Calculated properties

NH3 adsorbed on Ru(10-15) precovered with 1.2 dmbd per nm², 1.69 nm² cell, dmbd: 2,3-dimethylbutadiene | r²SCAN+rVV10//rev-vdW-DF2 (remark: the same calculation in rev-vdW-DF2 missed its lab check on clean surfaces; the clean surface's cell may differ in width) | E_ads − E_ads(clean surface), positive if weaker 0.15 eV
Si3H8 adsorbed on the CH3-precovered Si-terminated TaSi2(10-12) surface (7.9 CH3/nm²), 1.53 nm² of surface per periodic cell | optB88-vdW//rev-vdW-DF2 (remark: the same calculation in rev-vdW-DF2 missed its lab check on clean surfaces; the surface itself rearranges; the layer rearranges into a lower form than its reference; an adsorbed state may be short-lived; it may split as it lands; the layer has a lower arrangement that the search missed; the clean surface was searched harder than the layer; it binds differently on the clean surface) | E_ads − E_ads(clean surface), positive if weaker 0.46 eV
MoCp(CO)2(NO) adsorbed on Mo(110) precovered with 6.8 O per nm², 1.75 nm² of surface per periodic cell | r²SCAN+rVV10//rev-vdW-DF2 (remark: the same calculation in rev-vdW-DF2 missed its lab check on clean surfaces; an adsorbed state may be short-lived; it may split as it lands) | E_ads − E_ads(clean surface), positive if weaker 0.72 eV
OH adsorbed on the (111) surface of iridium precovered with 1.9 hfac per nm², 1.61 nm² cell, hfac: hexafluoroacetylacetonate | RPBE//rev-vdW-DF2 (remark: the same calculation in rev-vdW-DF2 missed its lab check on clean surfaces; the layer rearranges into a higher form than its reference, and a lower one may exist; the clean surface's cell may differ in width) | E_ads − E_ads(clean surface), positive if weaker 0.25 eV
AlH3(N(CH3)3) adsorbed on Rh(111) precovered with 1.9 acac per nm², 1.57 nm² cell, acac: acetylacetonate | rev-vdW-DF2 (remark: this method missed its lab check on clean surfaces; it may split as it lands; the clean surface's cell may differ in width) | E_ads − E_ads(clean surface), positive if weaker 0.35 eV
Al(CH3)2Cl adsorbed on an Al/Ni-terminated NiAl(110) slab already carrying 1.2 iPr-amd per nm², 1.64 nm² cell, iPr-amd: N,N'-diisopropylacetamidinate | r²SCAN+rVV10//rev-vdW-DF2 (remark: the same calculation in rev-vdW-DF2 missed its lab check on clean surfaces; the clean surface's cell may differ in width) | E_ads − E_ads(clean surface), positive if weaker 0.10 eV
MoI4 adsorbate on a tetragonal MoSi2(112) slab with Si termination and a pre-existing H adlayer of 7.3 atoms nm⁻², 1.24 nm² of surface per periodic cell | optB88-vdW//rev-vdW-DF2 (remark: the same calculation in rev-vdW-DF2 missed its lab check on clean surfaces; the surface itself rearranges; the layer rearranges into a higher form than its reference, and a lower one may exist; it may split as it lands; an adsorbed state may be short-lived) | E_ads − E_ads(clean surface), positive if weaker 1.43 eV